At the r2SCAN meta-GGA level, Sr2BiSnO6 (space group P2_1/c) shows an interband contribution to ε2 at 3 eV of 2.2 and an interband contribution to ε2 at 5 eV of 1.1.

According to r2SCAN meta-GGA, LuPtIn (space group P-62m) has an interband contribution to ε2 at 0.5 eV of 37, an interband contribution to ε2 at 0.75 eV of 23, an interband contribution to ε2 at 1 eV of 25, an interband contribution to ε2 at 1.25 eV of 23, an interband contribution to ε2 at 1.5 eV of 20 and an interband contribution to ε2 at 2 eV of 17.

According to r2SCAN meta-GGA, Ba5Ge4 (space group C2/m) has an interband contribution to ε2 at 0.5 eV of 17, an interband contribution to ε2 at 0.75 eV of 10, an interband contribution to ε2 at 1 eV of 11, an interband contribution to ε2 at 1.25 eV of 13, an interband contribution to ε2 at 1.5 eV of 15 and an interband contribution to ε2 at 2 eV of 14.

According to r2SCAN meta-GGA, CrMnSb2 (space group P-3m1) has an interband contribution to ε2 at 0.5 eV of 27, an interband contribution to ε2 at 0.75 eV of 21, an interband contribution to ε2 at 1 eV of 23, an interband contribution to ε2 at 1.25 eV of 21, an interband contribution to ε2 at 1.5 eV of 17 and an interband contribution to ε2 at 2 eV of 14.

According to r2SCAN meta-GGA, LaWGe3 (space group P6_3/mmc) has an interband contribution to ε2 at 0.5 eV of 33, an interband contribution to ε2 at 0.75 eV of 38, an interband contribution to ε2 at 1 eV of 29, an interband contribution to ε2 at 1.25 eV of 27, an interband contribution to ε2 at 1.5 eV of 17 and an interband contribution to ε2 at 2 eV of 18.

According to r2SCAN meta-GGA, CuSeS (space group P2/m) has an interband contribution to ε2 at 0.5 eV of 16, an interband contribution to ε2 at 0.75 eV of 17, an interband contribution to ε2 at 1 eV of 10, an interband contribution to ε2 at 1.25 eV of 5.6, an interband contribution to ε2 at 1.5 eV of 3.7 and an interband contribution to ε2 at 2 eV of 2.6.

According to r2SCAN meta-GGA, UNiC2 (space group P4/nmm) has an interband contribution to ε2 at 3 eV of 15 and an interband contribution to ε2 at 5 eV of 6.0.

According to r2SCAN meta-GGA, IrCuB (space group Fdd2) has an interband contribution to ε2 at 3 eV of 15 and an interband contribution to ε2 at 5 eV of 9.3.

According to r2SCAN meta-GGA, NbCrSi4 (space group C2/m) has an interband contribution to ε2 at 0.5 eV of 20, an interband contribution to ε2 at 0.75 eV of 16, an interband contribution to ε2 at 1 eV of 14, an interband contribution to ε2 at 1.25 eV of 13, an interband contribution to ε2 at 1.5 eV of 14 and an interband contribution to ε2 at 2 eV of 16.

According to r2SCAN meta-GGA, Sr2Pt3CuAl4 (space group P-4m2) has an interband contribution to ε2 at 3 eV of 4.2 and an interband contribution to ε2 at 5 eV of 5.1.

At the r2SCAN meta-GGA level, Hf4Al11Si (space group Pmmm) shows an interband contribution to ε2 at 3 eV of 18 and an interband contribution to ε2 at 5 eV of 12.

According to r2SCAN meta-GGA, Ti6Co2Pt (space group Immm) has an interband contribution to ε2 at 0.5 eV of 72, an interband contribution to ε2 at 0.75 eV of 54, an interband contribution to ε2 at 1 eV of 46, an interband contribution to ε2 at 1.25 eV of 37, an interband contribution to ε2 at 1.5 eV of 34 and an interband contribution to ε2 at 2 eV of 28.

According to r2SCAN meta-GGA, rock-salt GaTe has an interband contribution to ε2 at 3 eV of 12 and an interband contribution to ε2 at 5 eV of 4.5.

According to r2SCAN meta-GGA, Zr4NiN2 (space group Cmcm) has an interband contribution to ε2 at 0.5 eV of 56, an interband contribution to ε2 at 0.75 eV of 39, an interband contribution to ε2 at 1 eV of 30, an interband contribution to ε2 at 1.25 eV of 23, an interband contribution to ε2 at 1.5 eV of 19 and an interband contribution to ε2 at 2 eV of 16.

According to r2SCAN meta-GGA, Ba2ScPd4Sn3 (space group P-4m2) has an interband contribution to ε2 at 3 eV of 7.1 and an interband contribution to ε2 at 5 eV of 6.1.

At the r2SCAN meta-GGA level, SrCa2Pd (space group Pnma) shows an interband contribution to ε2 at 0.5 eV of 93, an interband contribution to ε2 at 0.75 eV of 45, an interband contribution to ε2 at 1 eV of 25, an interband contribution to ε2 at 1.25 eV of 19, an interband contribution to ε2 at 1.5 eV of 14 and an interband contribution to ε2 at 2 eV of 6.3.

According to r2SCAN meta-GGA, CaNi2Si (space group Cmcm) has an interband contribution to ε2 at 3 eV of 7.1 and an interband contribution to ε2 at 5 eV of 3.7.

At the r2SCAN meta-GGA level, Mg2Rh3Ge2 (space group R3m) shows an interband contribution to ε2 at 3 eV of 8.8 and an interband contribution to ε2 at 5 eV of 7.9.

At the r2SCAN meta-GGA level, ordered Zr1.5Ti0.5In (space group Cmmm) shows an interband contribution to ε2 at 3 eV of 16 and an interband contribution to ε2 at 5 eV of 9.5.

According to r2SCAN meta-GGA, SrMgAg2Sn2 (space group P-3m1) has an interband contribution to ε2 at 0.5 eV of 45, an interband contribution to ε2 at 0.75 eV of 26, an interband contribution to ε2 at 1 eV of 17, an interband contribution to ε2 at 1.25 eV of 13, an interband contribution to ε2 at 1.5 eV of 11 and an interband contribution to ε2 at 2 eV of 9.7.

At the r2SCAN meta-GGA level, TiPd4Pt3 (space group Immm) shows an interband contribution to ε2 at 0.5 eV of 76, an interband contribution to ε2 at 0.75 eV of 70, an interband contribution to ε2 at 1 eV of 68, an interband contribution to ε2 at 1.25 eV of 58, an interband contribution to ε2 at 1.5 eV of 56 and an interband contribution to ε2 at 2 eV of 31.

According to r2SCAN meta-GGA, La4PtAl12 (space group Im-3m) has an interband contribution to ε2 at 0.5 eV of 80, an interband contribution to ε2 at 0.75 eV of 49, an interband contribution to ε2 at 1 eV of 44, an interband contribution to ε2 at 1.25 eV of 37, an interband contribution to ε2 at 1.5 eV of 28 and an interband contribution to ε2 at 2 eV of 26.

At the r2SCAN+U level, CrRuO4 (space group I4_1md) shows an interband contribution to ε2 at 3 eV of 3.9 and an interband contribution to ε2 at 5 eV of 6.1.

According to r2SCAN meta-GGA, HoCd2 (space group P6/mmm) has an interband contribution to ε2 at 0.5 eV of 18, an interband contribution to ε2 at 0.75 eV of 16, an interband contribution to ε2 at 1 eV of 19, an interband contribution to ε2 at 1.25 eV of 19, an interband contribution to ε2 at 1.5 eV of 21 and an interband contribution to ε2 at 2 eV of 11.